crystal; space group; method; result; measured
ZnMg2N2; I4/mmm, no. 139; r²SCAN; net magnetic moment μ 0.00 Bohr magnetons per atom; -
wolframite-type MnReO4; P2/c; a test of r2SCAN's magnetic order (no splitting calculated); mean altermagnetic spin-splitting energy calculated with the HSE06 hybrid functional 0.000 eV; -
AlCa2F7; Cc, no. 9; PBE; E_f -3.72 eV per atom; -
TaCs3S4; Pnma, no. 62; HSE06; net magnetic moment μ 0.00 Bohr magnetons per atom; -
CuMnO2; C2/m; r2SCAN+U; "density ρ 5.40 g/cm³; formation energy with respect to competing phases -20 meV atom⁻¹"; density 5380 kg/m³ (crednerite)
NbS4; P2/m, no. 10; r2SCAN+rVV10; average volume per atom 22.5 Å3/atom; -
barium thioaluminate (BaAl2S4); Ama2, no. 40; r2SCAN+rVV10; net magnetic moment μ 0.00 Bohr magnetons per atom; -
GaZnSc2; Cmcm, no. 63; r²SCAN; E_f -0.49 eV per atom; -
LiTiPtGa; F-43m; r²SCAN; E_f -0.87 eV per atom; -
GaMnLiAs2; P-4m2, no. 115; r²SCAN; "max. atomic moment 3.95 μ_B; magnetisation μ0M 0.00 T; energy change from FM to the most stable non-FM ordering -255 meV per magnetic atom"; -
FeCuLaSrO5; P2/m, no. 10; r2SCAN+U; computed energy band gap 0.86 eV; -
inverse spinel nickel aluminum oxide; Imma, no. 74; r2SCAN+U; E_f -2.77 eV per atom; NiAl2O4 (Fd-3m): formation enthalpy -1915.9 kJ/mol (298 K)
CsKFe2O4; P2221; r²SCAN; computed energy band gap 2.53 eV; -
Na2KPO4; I-42m, no. 121; r²SCAN; net magnetic moment μ 0.00 Bohr magnetons per atom; -
TaNSe; P213, no. 198; r²SCAN; electronic part of the relative permittivity at the r²SCAN level 12.90; -
GaGdTeO6; P-31c, no. 163; PBE; computed min. direct gap 3.12 eV; -